When the reaction 3 Ir(CH2CHCH2)(CO)3(g) + 5/3 Si3H8(g) → Ir3Si5(s) + 3 CH3CHCH2(g) + 9 CO(g) + 31/6 H2(g) is calculated with optB88-vdW//rev-vdW-DF2 (remark: this method missed its lab check, putting depositions too far uphill), the electronic reaction energy is -1.56 eV, the reaction free energy with each gas at 1 bar (200 °C) is -9.45 eV, the reaction free energy with each gas at 1 bar (300 °C) is -10.98 eV and the reaction free energy with each gas at 1 bar (400 °C) is -12.49 eV. We ran DFT-HSE06 on the V_{O}–V_{Ti} center in rutile (titanium dioxide) (charge -1, spin 1/2, about C1 symmetry, nucleus: O with 3 Ti at 1.93 to 2.00 Å, 2.65 Å from the atom with the most spin) (remark: this charge is never the stable one) and found that its isotropic ¹⁷O hyperfine coupling a is -4.82 MHz, its axial ¹⁷O hyperfine coupling b (A∥ = a + 2b) is -3.47 MHz, its quadrupole coupling eQVzz/h of ¹⁷O is 2.11 MHz, its field-gradient asymmetry η is 0.62, its net spin on the atom (in its Voronoi cell) is 0.018 electrons and its net s spin on the atom (in its PAW sphere) is 0.001 electrons. When the 2-cation-layer free-standing R3 HfO2(111) slab (indexed to lattice parameters 5.1, 5.1 and 5.1 Å, clean slab, sides designated by its bulk-truncated polarization) is calculated with r²SCAN+rVV10 (remark: not checked against measurements; the film left that phase as it relaxed, and what it became depends on the search), the mean cation Bader charge in cation layer 1 (counted from the polarization's positive face) is 2.68 e and the mean cation Bader charge in cation layer 2 (counted from the polarization's positive face) is 2.68 e. We ran scalar-relativistic PBE0 on a neutral V atom interacting with a neutral Pt atom in vacuum (lowest-lying state found, classical elastic scattering, repulsive part of the interaction, vs. relative kinetic energy) (remark: not checked against measurements) and found that its momentum-transfer cross section (at 100 eV) is 4.11 Å², its momentum-transfer cross section (at 300 eV) is 2.70 Å², its momentum-transfer cross section (at 1000 eV) is 1.56 Å² and its momentum-transfer cross section (at 3000 eV) is 0.847 Å².